Computed values

- Mo(110) on top of CaF₂(110) (fluorite type): r2SCAN+rVV10 (remark: this method failed a lab check: a work of adhesion's change between two substrates) work of separation 0.68 J/m², work of adhesion (at most twice the metal's surface energy) 0.68 J/m², contact angle 143 degrees
- SiO₂(001) (P4₁2₁2) on monoclinic TaON(100): r2SCAN+rVV10 work of separation 2.93 J/m², shortest distance across 1.65 Å, interface dipole 1.10 eV
- orthorhombic Ca₂Ge(100) on cubic BaZrO₃(100): r2SCAN+rVV10 work of separation 1.76 J/m², shortest distance across 2.37 Å, interface dipole 0.52 eV
- α-Bi₂Ti₄O₁₁(100) on tetragonal Sr₂TiO₄(001): r2SCAN+rVV10 work of separation 0.72 J/m², shortest distance across 2.11 Å, interface dipole 1.30 eV